DFT results

[WC] GaP, 2D form: theoretical band gap = 1.1 eV